DFT results

compound; symmetry; system; experimental value; method; result
MgPd3Cu2; P-3m1; -; -; PBEsol; "elastic constant C33 268.7 GPa; elastic constant C44 46.94 GPa; Poisson's ratio (Hill average) 0.345; longitudinal speed of sound in a polycrystal 4.857 km/s; transverse speed of sound in a polycrystal 2.361 km/s; elastic Debye temperature 330.6 K"
tetragonal Co1 Ge1 Mg1; P4/nmm, tetragonal; -; -; r2SCAN; "elastic constant C33 173.7 GPa; elastic constant C44 44.63 GPa; Poisson's ratio (Hill average) 0.264; longitudinal speed of sound in a polycrystal 5.651 km/s; transverse speed of sound in a polycrystal 3.202 km/s; elastic Debye temperature 428.4 K"
tetragonal Co1 Rh1 Ti4; P4/mmm, tetragonal; -; -; PBEsol; "elastic constant C33 241.6 GPa; elastic constant C44 86.14 GPa; Poisson's ratio (Hill average) 0.299; longitudinal speed of sound in a polycrystal 6.326 km/s; transverse speed of sound in a polycrystal 3.385 km/s; elastic Debye temperature 464.2 K"
rhombohedral zirconium disulphide; R-3m, rhombohedral; -; -; rev-vdW-DF2; "elastic constant C33 34.41 GPa; elastic constant C44 3.34 GPa; Poisson's ratio (Hill average) 0.287"
Ni3In2; P-3m1; -; -; PBEsol; "elastic constant C33 196.1 GPa; elastic constant C44 47.72 GPa; Poisson's ratio (Hill average) 0.418; longitudinal speed of sound in a polycrystal 4.231 km/s; transverse speed of sound in a polycrystal 1.586 km/s; elastic Debye temperature 216.1 K"
hexagonal Se1 Zr1; P-62m, hexagonal; -; -; r2SCAN; "elastic constant C33 191.1 GPa; elastic constant C44 62.82 GPa; Poisson's ratio (Hill average) 0.320; longitudinal speed of sound in a polycrystal 5.073 km/s; transverse speed of sound in a polycrystal 2.608 km/s; elastic Debye temperature 307.1 K"
TaW6Ru; P4/mmm; -; -; PBEsol; "elastic constant C33 470.3 GPa; elastic constant C44 133.7 GPa; Poisson's ratio (Hill average) 0.315; longitudinal speed of sound in a polycrystal 5.105 km/s; transverse speed of sound in a polycrystal 2.653 km/s; elastic Debye temperature 353.4 K"
trigonal Ba1 O6 P1 W1; P312, trigonal; -; -; PBEsol; "elastic constant C33 127.6 GPa; elastic constant C44 35.26 GPa; Poisson's ratio (Hill average) 0.322; longitudinal speed of sound in a polycrystal 5.413 km/s; transverse speed of sound in a polycrystal 2.774 km/s; elastic Debye temperature 387.2 K"
trigonal Ga2 Ir2 Sn1; P-3m1, trigonal; -; -; HSE06; "elastic constant C33 283.6 GPa; elastic constant C44 36.66 GPa; Poisson's ratio (Hill average) 0.365; longitudinal speed of sound in a polycrystal 4.400 km/s; transverse speed of sound in a polycrystal 2.026 km/s; elastic Debye temperature 263.7 K"
Nb2V2C3N; R-3m; -; -; r2SCAN; "elastic constant C33 547.3 GPa; elastic constant C44 188.5 GPa; Poisson's ratio (Hill average) 0.248; longitudinal speed of sound in a polycrystal 8.927 km/s; transverse speed of sound in a polycrystal 5.168 km/s; elastic Debye temperature 792.6 K"
tetragonal Br5 Cs2 In1; P4/mmm, tetragonal; -; -; LDA; "elastic constant C33 51.53 GPa; elastic constant C44 5.43 GPa; Poisson's ratio (Hill average) 0.305; longitudinal speed of sound in a polycrystal 2.416 km/s; transverse speed of sound in a polycrystal 1.281 km/s; elastic Debye temperature 127.6 K"
COSe; R3m; on the lattice of COS; -; HSE06+D3; "elastic constant C33 44.03 GPa; elastic constant C44 2.32 GPa; Poisson's ratio (Hill average) 0.289"
AgGaS2; P3m1; on the lattice of AgAlS2; unstrained AgGaS2 (I-42d): Poisson's ratio = 0.37, Debye temperature = 255 K (T -> 0 K); r2SCAN; "elastic constant C33 202.7 GPa; elastic constant C44 13.82 GPa; Poisson's ratio (Hill average) 0.369; longitudinal speed of sound in a polycrystal 4.830 km/s; transverse speed of sound in a polycrystal 2.197 km/s; elastic Debye temperature 279.6 K"
tetragonal Ag1 C1 Ni2 Ru1; P4/mmm, tetragonal; -; -; PBEsol; "elastic constant C33 525.5 GPa; elastic constant C44 69.39 GPa; Poisson's ratio (Hill average) 0.326; longitudinal speed of sound in a polycrystal 6.077 km/s; transverse speed of sound in a polycrystal 3.090 km/s; elastic Debye temperature 455.7 K"
trigonal Ca1 O6 Se1 Zr1; P312, trigonal; -; -; r2SCAN; "elastic constant C33 117.1 GPa; elastic constant C44 42.71 GPa; Poisson's ratio (Hill average) 0.297; longitudinal speed of sound in a polycrystal 6.394 km/s; transverse speed of sound in a polycrystal 3.437 km/s; elastic Debye temperature 486.8 K"
tetragonal As2 Pd1 Y1; P4/nmm, tetragonal; -; -; PBEsol; "elastic constant C33 142.9 GPa; elastic constant C44 46.93 GPa; Poisson's ratio (Hill average) 0.306; longitudinal speed of sound in a polycrystal 4.511 km/s; transverse speed of sound in a polycrystal 2.384 km/s; elastic Debye temperature 297.8 K"
hexagonal Al1 Co1 Nb1; P63/mmc, hexagonal; -; -; r2SCAN; "elastic constant C33 336.8 GPa; elastic constant C44 76.20 GPa; Poisson's ratio (Hill average) 0.337; longitudinal speed of sound in a polycrystal 6.356 km/s; transverse speed of sound in a polycrystal 3.149 km/s; elastic Debye temperature 435.6 K"
trigonal Al1 Au6 La2; P-3m1, trigonal; -; -; PBEsol; "elastic constant C33 150.5 GPa; elastic constant C44 31.95 GPa; Poisson's ratio (Hill average) 0.393; longitudinal speed of sound in a polycrystal 3.270 km/s; transverse speed of sound in a polycrystal 1.373 km/s; elastic Debye temperature 167.8 K"
tetragonal Cu4 Pd5; I4/mmm, tetragonal; -; -; PBEsol; "elastic constant C33 216.8 GPa; elastic constant C44 93.22 GPa; Poisson's ratio (Hill average) 0.365; longitudinal speed of sound in a polycrystal 4.891 km/s; transverse speed of sound in a polycrystal 2.257 km/s; elastic Debye temperature 320.0 K"
tetragonal Cd4 Mn1 Rh2; P4/mmm, tetragonal; in the unit cell of MnRh2Ga4; -; r2SCAN; "elastic constant C33 319.5 GPa; elastic constant C44 81.77 GPa; largest spin moment on one atom 3.780 μB; Poisson's ratio (Hill average) 0.415; longitudinal speed of sound in a polycrystal 5.508 km/s; transverse speed of sound in a polycrystal 2.102 km/s"
Ti3AuIn2; P4/mmm; -; -; SOGGA; "elastic constant C33 175.1 GPa; elastic constant C44 98.28 GPa; Poisson's ratio (Hill average) 0.282; longitudinal speed of sound in a polycrystal 4.824 km/s; transverse speed of sound in a polycrystal 2.657 km/s; elastic Debye temperature 339.0 K"
Sc4AgNi2Cd; R-3m; -; -; PBEsol; "elastic constant C33 144.2 GPa; elastic constant C44 28.43 GPa; Poisson's ratio (Hill average) 0.362; longitudinal speed of sound in a polycrystal 4.812 km/s; transverse speed of sound in a polycrystal 2.237 km/s; elastic Debye temperature 287.5 K"
hexagonal zirconium(IV) selenide; P63mc, hexagonal; -; -; HSE06+D3(BJ); "elastic constant C33 57.20 GPa; elastic constant C44 12.17 GPa; Poisson's ratio (Hill average) 0.244"
trigonal Pt5 Se6 Te4; P-3m1, trigonal; -; -; r2SCAN+rVV10; "elastic constant C33 31.80 GPa; elastic constant C44 30.73 GPa; Poisson's ratio (Hill average) 0.243"
rhombohedral Re2 V2 W1; R-3m, rhombohedral; -; -; PBEsol; "elastic constant C33 505.2 GPa; elastic constant C44 159.3 GPa; Poisson's ratio (Hill average) 0.291; longitudinal speed of sound in a polycrystal 5.707 km/s; transverse speed of sound in a polycrystal 3.096 km/s; elastic Debye temperature 426.2 K"
tetragonal As1 Cu1 N2; I-42d, tetragonal; in the unit cell of CuPN2; -; vdW-DF2; "elastic constant C33 288.6 GPa; elastic constant C44 48.95 GPa; Poisson's ratio (Hill average) 0.423; longitudinal speed of sound in a polycrystal 7.002 km/s; transverse speed of sound in a polycrystal 2.556 km/s; elastic Debye temperature 396.8 K"
hexagonal Al1 O1 Zr2; P63/mmc, hexagonal; -; -; r2SCAN; "elastic constant C33 233.7 GPa; elastic constant C44 105.3 GPa; Poisson's ratio (Hill average) 0.256; longitudinal speed of sound in a polycrystal 6.728 km/s; transverse speed of sound in a polycrystal 3.853 km/s; elastic Debye temperature 505.7 K"
Zr2CuAs2; P63/mmc; -; -; r2SCAN; "elastic constant C33 150.6 GPa; elastic constant C44 76.71 GPa; Poisson's ratio (Hill average) 0.315; longitudinal speed of sound in a polycrystal 5.309 km/s; transverse speed of sound in a polycrystal 2.760 km/s; elastic Debye temperature 351.0 K"
rhombohedral cadmium(II) telluride; R3m, rhombohedral; -; "CdTe (F-43m): longitudinal speed of sound = 3.08 km/s; CdTe (zinc blende, F-43m): Debye temperature = 163 K (from elastic constants); CdTe (zincblende, F-43m): Poisson's ratio = 0.41, transverse speed of sound = 1.7 km/s (300 K)"; PBEsol; "elastic constant C33 69.54 GPa; elastic constant C44 11.76 GPa; Poisson's ratio (Hill average) 0.349; longitudinal speed of sound in a polycrystal 3.200 km/s; transverse speed of sound in a polycrystal 1.543 km/s; elastic Debye temperature 159.1 K"
tetragonal Al1 In1 Na2 Se4; I-4, tetragonal; -; -; PBEsol; "elastic constant C33 21.65 GPa; elastic constant C44 14.36 GPa; Poisson's ratio (Hill average) 0.365; longitudinal speed of sound in a polycrystal 3.117 km/s; transverse speed of sound in a polycrystal 1.436 km/s; elastic Debye temperature 159.0 K"
tetragonal Au6 Pd1 Sn1; I4/mmm, tetragonal; in the unit cell of PdAu6Ga; -; PBEsol; "elastic constant C33 237.4 GPa; elastic constant C44 60.69 GPa; Poisson's ratio (Hill average) 0.402; longitudinal speed of sound in a polycrystal 3.838 km/s; transverse speed of sound in a polycrystal 1.555 km/s; elastic Debye temperature 206.1 K"
tetragonal Cd5 O1 Se4; I-4m2, tetragonal; -; -; PBEsol; "elastic constant C33 59.39 GPa; elastic constant C44 17.58 GPa; Poisson's ratio (Hill average) 0.389; longitudinal speed of sound in a polycrystal 3.622 km/s; transverse speed of sound in a polycrystal 1.544 km/s; elastic Debye temperature 177.2 K"